Computed values

Compound, Space group, System, Functional, Remark, Isotropic hyperfine coupling A_iso of the ⁷³Ge nucleus [MHz], ⁷³Ge anisotropic hf coupling A_aniso (A∥ = A_iso + 2A_aniso) [MHz]
α-germanium, -, "Y at a substitutional site, at the measured lattice, charge 0, spin 1/2, about C3v symmetry, nucleus: Ge with 3 Ge at 2.41 to 2.61 Å and 1 Y at 2.69 Å, 3.51 Å from the atom with the most spin, mean of 3 alike", r²SCAN on HSE06 geometries, this charge is never the stable one; probably depends on the cell's size; sensitive to the k-mesh; the isotropic part lacks core polarization, -21.3, -2.85
argutite (germanium oxide), -, "Ag incorporated on the Ge sublattice, charge -1, spin 1, about D2h symmetry, nucleus: Ge with 6 O at 1.84 to 1.92 Å, 3.44 Å from the atom with the most spin, mean of 4 alike", hybrid DFT (HSE06), the isotropic part lacks core polarization, 0.47, -0.12
zinc-blende SiGe, "F-43m, #216", "Ta incorporated on the Si sublattice, an ordered alloy, charge -1, spin 1, about Td symmetry, nucleus: Ge with 3 Si at 2.39 Å and 1 Ta at 2.52 Å, 2.52 Å from the atom with the most spin, mean of 4 alike", hybrid DFT (HSE06), the isotropic part lacks core polarization, 14.7, 0.37